First-principles data

compound  case  functional  remark  result
a bilayer of SnSSe (Se-Sn-S from the bottom) on ZrS2 in AbC AcB stacking  sites lettered from the bottom, anions in capitals, strained to a common lattice  HSE06 on r2SCAN+rVV10 geometries  not checked against measurements  calculated band gap Eg 1.48 eV
polar orthorhombic (Pca21) ZrO2 with La on 12.5% of the cation sites and W on 6.25% of the cation sites  fully relaxed, one Zr26La4W2O64 SQS, lowest unconstrained polarization switching pathway found for 32 f.u.  HSE06 on r2SCAN+rVV10 geometries  -  calculated band gap Eg (at the transition state) 3.95 eV
Tb-doped monoclinic ZrO2 (P21/c) with Tb on 18.8% of cation sites and charge-compensating vacancies on 4.69% of O sites  relaxed lattice parameters and positions (zero stress), one Zr26Tb6O61 SQS, no configurational averaging  HSE06 on r2SCAN+rVV10 geometries  not checked against measurements; 4f levels left out  calculated band gap Eg (counting any defect levels) 5.17 eV
antipolar orthorhombic (Pbca) HfO2 with Sc on 6.25% of the cation sites and compensating vacancies on 1.56% of the O sites  clamped to the polar phase's (001) plane at +3% biaxial strain, in its own lowest orientation, one quasi-random Hf30Sc2O63 cell  r²SCAN  not checked against measurements  calculated band gap Eg (counting any defect levels) 4.18 eV